{"formula": "gaseous WOBr", "case": "10 Pa in 100 Pa of N2", "xc": "unimolecular rate theory on CCSD(T)//PBE0-D3(BJ)", "remark": "the same calculation in ωB97M-V missed its lab check on main-group rates; spin-orbit coupling is treated only roughly; a ground state's spin is unsure", "log10 of an upper bound on the total one-step unimolecular decomposition rate in s⁻¹ (100 °C)": -40.9, "log10 of an upper bound on the total one-step unimolecular decomposition rate in s⁻¹ (200 °C)": -30.3, "log10 of an upper bound on the total one-step unimolecular decomposition rate in s⁻¹ (300 °C)": -23.4, "log10 of an upper bound on the total one-step unimolecular decomposition rate in s⁻¹ (400 °C)": -18.6}
{"formula": "wurtzite GaN", "sg": "P63mc", "case": "Ca on Ga's site next to Li on Ga's site, charge -2, Cs symmetry, local vibrational mode: the 5th highest of 5 found about its light atoms, in a phonon gap", "xc": "r2SCAN", "remark": "its lab check passed, but had no case like this; the defect has a further local mode, which wasn't calculated; further local modes may be missing", "isotope shift of the harmonic wavenumber (⁶Li in place of ⁷Li at the defect's Li) [cm-1]": 11.4}
{"formula": "the reaction CH3OH* → CH3* + OH* on Rh(111) precovered with 6.0 CO per nm²", "case": "1.01 nm² cell", "xc": "rev-vdW-DF2", "remark": "this method missed its lab check on clean surfaces' barriers", "activation barrier from the adsorbed reactant [eV]": 1.65, "reverse activation barrier from the separately adsorbed products [eV]": 1.44, "energy of the transition state relative to the gas-phase reactant [eV]": 0.56, "energy of the transition state less that on the clean surface, both relative to the gas [eV]": -0.61}
{"formula": "gaseous W(OMe)2", "case": "name: dimethoxotungsten", "xc": "binary-encounter-Bethe (BEB) theory on Hartree-Fock orbitals with an ωB97M-V threshold", "remark": "not checked against measurements; Hartree-Fock's electronic state may differ from DFT's; a ground state's spin is unsure", "total electron-impact ionization cross section at 50 eV [Å²]": 13.0, "total electron-impact ionization cross section at 70 eV [Å²]": 13.8, "total electron-impact ionization cross section at 100 eV [Å²]": 13.5, "total electron-impact ionization cross section at 200 eV [Å²]": 10.9, "total electron-impact ionization cross section at 500 eV [Å²]": 6.55, "total electron-impact ionization cross section at 1000 eV [Å²]": 4.01}
{"formula": "amorphous In-Ga-Zn oxide (In:Ga:Zn = 1:3:2)", "case": "O atom (bonded to 1 In, 2 Ga and 1 Zn; to 2 Ga and 1 Zn without the defect; 2.44 Å from the defect) at an O vacancy (charge +2; the missing O was bonded to 1 In, 1 Ga and 1 Zn; nearest metals In at 2.2 Å, Ga at 2.5 Å, Zn at 2.7 Å, Zn at 3.0 Å and Ga at 3.8 Å)", "xc": "r2SCAN", "remark": "not checked against measurements; a learned potential made the glass; includes a lasting rearrangement of the glass; without the cell's charged background, about 0.2 eV higher per unit of positive charge; with the core hole its sign may differ", "initial-state O 1s binding-energy shift (relative to its element's mean in the defect-free film) [eV]": 0.35, "initial-state O 1s binding-energy shift (relative to the same atom without the defect) [eV]": 0.20}
{"formula": "gaseous Ru(EtCp)Me(CO)", "case": "name: carbonyl(ethylcyclopentadienyl)(methyl)ruthenium", "xc": "PBE0-D3(BJ)//ωB97X-D3(BJ)", "remark": "not checked against measurements", "vertical ionization energy [eV]": 7.41, "adiabatic ionization energy [eV]": 7.02, "vertical electron affinity [eV]": 0.86, "adiabatic electron affinity [eV]": 1.29, "anion vertical detachment energy [eV]": 1.67}
{"formula": "Ga-Zn-O in the amorphous phase (Ga:Zn at. ratio 2:1)", "case": "O atom (neighbours Ga at 1.78 Å (which has 4 O), Zn at 1.91 Å (4 O), Zn at 1.93 Å (4 O); 2.27 Å from the defect) at an O vacancy holding one H (charge +1; as H on metal; the missing O was bonded to 2 Ga and 1 Zn; nearest metals Ga at 1.8 Å, Zn at 2.0 Å, Ga at 2.5 Å, Zn at 3.1 Å and Ga at 3.3 Å)", "xc": "r2SCAN", "remark": "not checked against measurements; a learned potential made the glass; without the cell's charged background, about 0.2 eV higher per unit of positive charge; with the core hole its sign may differ", "initial-state O 1s binding-energy shift (relative to its element's mean in the defect-free film) [eV]": -0.23, "initial-state O 1s binding-energy shift (relative to the same atom without the defect) [eV]": 0.58}
{"formula": "Mo₃Si-on-Mo₃Si(110) thermal ALD (Si-terminated starting surface, MoI₄ pulse, then SiHCl₃ pulse, then H₂ pulse)", "case": "doses: 10 Pa for 2 s then 100 Pa for 10 s then 100 Pa for 10 s, with 5 s purges", "xc": "a mean-field microkinetic model on optB88-vdW//rev-vdW-DF2 (worse than guessing on published processes)", "remark": "this model missed its lab check; growth from the precursor alone may be false; self-limited growth", "net Mo growth per cycle (100 °C) [atoms/nm²]": 0.24, "net Si growth per cycle (100 °C) [atoms/nm²]": 0.093}
{"formula": "an isolated pair of neutral Ar and Mo atoms", "case": "lowest electronic state found, relative to the separate atoms", "xc": "scalar-relativistic PBE0", "remark": "not checked against measurements", "interaction energy (0.25 Å apart) [eV]": 8145.8, "interaction energy (0.3 Å apart) [eV]": 5377.6, "interaction energy (0.35 Å apart) [eV]": 3751.4, "interaction energy (0.4 Å apart) [eV]": 2618.3, "interaction energy (0.45 Å apart) [eV]": 1867.3, "interaction energy (0.5 Å apart) [eV]": 1374.6}
{"formula": "aqueous cleavage of the Si-N bond of SiH(NH2)2-NHSiH3 (a cluster model of hydrogen-rich nitride or polysilazane) by F⁻", "case": "associative pathway, 3 additional explicit waters, etchant concentration 1 mol/L", "xc": "ωB97M-V/C-PCM//B3LYP-D4", "remark": "this method missed its lab check; the change with temperature is unreliable; ωB97M-V's Si-N barriers are far below those from measured etch rates", "log10 of the Eyring rate per bond in s⁻¹ (80 °C, 1 mol/L of etchant)": 0.8}
{"formula": "hydroxylated (1̄11) surface of monoclinic ZrO₂, with 4.5 bridging OH groups per nm²", "case": "reaction Hf(NO3)4 → Hf(NO3)3* + NO3*, cell footprint 1.33 nm², gas pressure set to 10 Pa", "xc": "transition-state theory on r²SCAN+rVV10", "remark": "this method missed its lab check on sticking probabilities; a higher saddle may lie on the way; includes a rearrangement of the surface; the adsorbed molecule has a nearly broken bond; the product can fall back, so it assumes a further step that takes 1 s", "log10 of the net rate per site in s⁻¹, ignoring competing reactions (150 °C)": -2.6, "log10 of the net rate per site in s⁻¹, ignoring competing reactions (250 °C)": -2.0, "log10 of the net rate per site in s⁻¹, ignoring competing reactions (350 °C)": -1.6, "log10 of the net rate per site in s⁻¹, ignoring competing reactions (450 °C)": -1.3}
{"formula": "amorphous InGaZnO4 of low density (4.75 g/cm³)", "case": "O atom (bonded to 2 In and 1 Zn; 3.29 Å from the defect) at an O vacancy holding two H (charge 0; as two H on metals; the missing O was bonded to 2 In, 1 Ga and 1 Zn; nearest metals Zn at 2.0 Å, Ga at 2.4 Å, In at 2.5 Å, In at 2.5 Å and Ga at 3.3 Å)", "xc": "r2SCAN", "remark": "such values missed their lab check; a learned potential made the glass", "quadrupole coupling C_Q of ¹⁷O [MHz]": 4.99, "field-gradient asymmetry η": 0.34}
{"formula": "the gas-phase protolysis GeH4 + N2H4 → GeH3NHNH2 + H2", "xc": "PBE0-D3(BJ)//ωB97X-D3(BJ)", "reaction enthalpy at 298 K [kJ/mol]": 16.0}
{"formula": "bare GaAs(110)", "case": "surface As atom (bonded to 3 Ga, and to Hf of the adsorbate; 0.3 Å below the adsorbate-free surface's top heavy atom; one of 2 alike) beside the adsorbed product of the step Hf(NMe2)4 → Hf(NMe2)3* + NMe2*, coverage 0.74 per nm²", "xc": "r²SCAN ΔSCF on r²SCAN+rVV10 geometries", "remark": "its lab check passed, but had no case like this; the product may have lower forms", "core-level As 3d5/2 binding-energy shift (relative to the substrate's own line) [eV]": -0.04, "initial-state part of the As 3d5/2 shift (relative to the substrate's own line) [eV]": -0.20, "final-state (screening) part of the As 3d5/2 shift (relative to the substrate's own line) [eV]": 0.16}
{"formula": "amorphous Ga2O3", "case": "O atom (bonded to 3 Ga; 3.54 Å from the defect) (the lower in shift of 2 such) at interstitial H (charge +1; as a hydroxyl; nearest metals Ga at 2.4 Å, Ga at 2.5 Å, Ga at 2.8 Å, Ga at 3.3 Å and Ga at 3.3 Å)", "xc": "r2SCAN", "remark": "not checked against measurements; a learned potential made the glass; includes a lasting rearrangement of the glass; without the cell's charged background, about 0.2 eV higher per unit of positive charge; with the core hole its sign may differ", "initial-state O 1s binding-energy shift (relative to its element's mean in the defect-free film) [eV]": -0.74, "initial-state O 1s binding-energy shift (relative to the same atom without the defect) [eV]": -0.18}
{"formula": "Pb-doped monoclinic Hf₀.₅Zr₀.₅O₂ (P21/c) with Pb on 3.12% of cation sites and charge-compensating vacancies on 1.56% of O sites", "case": "0 GPa, Zr₁₆Hf₁₅PbO₆₃ quasirandom supercell, single configuration", "xc": "r²SCAN+rVV10", "density [g/cm³]": 8.002, "effective polar phonon frequency [cm-1]": 340}